Calculated properties

crystal; system; theory; remark; Fermi level above the 4H-SiC VBM at which charge states 0 and -1 have equal formation energy [eV]
•C≡Si3 center with F added close to the interface of SiO2 with (11-20)-oriented 4H-SiC; depth 0.9 Å in 4H-SiC, interface 2; TASK; "one site in one model; a lower structure may be missing; the passivant doesn't stay bonded at the defect; the defect moves or rebonds away from this site; its depth differs with its charge; the same calculation in HSE06 missed its lab check"; 0.86